formula & symmetry & theory & spectral extent of optical hyperbolicity [eV] & mean imaginary part of the interband dielectric function from 800 to 2500 nm \\
\hline
orthorhombic NiAl$_{3}$ & Cmcm & DFT-r2SCAN & 0.00 & 47 \\
YPt7Sb2P2 & I4/mmm & DFT-r2SCAN & 0.00 & 39 \\
Al$_{2}$Au$_{2}$Dy & P4/nmm & DFT-r2SCAN & 0.00 & 28 \\
orthorhombic Sr$_{2}$Pd$_{5}$Ga$_{3}$ & Ibam & DFT-r2SCAN & 0.00 & 47 \\
tetragonal Ca$_{4}$CuGa & I422 & DFT-r2SCAN & 0.00 & 32 \\
orthorhombic NbVB$_{3}$ & Cmcm & DFT-r2SCAN & 0.00 & 48 \\
tetragonal Y$_{3}$Cu$_{4}$P$_{4}$O$_{2}$ & I4/mmm & DFT-r2SCAN & 0.25 & 10 \\
Au2BiSb & Pmmn & r2SCAN+rVV10 & 0.00 & 41 \\
orthorhombic Sc$_{4}$P$_{3}$Se & Cmmm & DFT-r2SCAN & 0.00 & 2.9 \\
tetragonal CaLaMg$_{2}$ & P4/mmm & DFT-r2SCAN & 0.00 & 41 \\
tetragonal TbB$_{2}$C$_{2}$ & P4/mbm & DFT-r2SCAN & 0.13 & 7.5 \\
SrNiIrP2 & I-4m2 & DFT-r2SCAN & 0.00 & 24 \\
tetragonal Zr$_{3}$NbRh$_{2}$ & P4/mmm & DFT-r2SCAN & 0.00 & 53 \\
CaNiCu11 & C2/m & DFT-r2SCAN & 0.00 & 42 \\
tetragonal Y$_{2}$Ag$_{2}$In & P4/mbm & DFT-r2SCAN & 0.00 & 28 \\
tetragonal Pt$_{5}$Be$_{4}$Zn & P4/mmm & DFT-r2SCAN & 0.00 & 21 \\